Calculated properties

Calculations on V4Mo3Mn (space group P4/mmm) with r2SCAN meta-GGA yield a magnetic moment per atom of 0.00 μB per atom.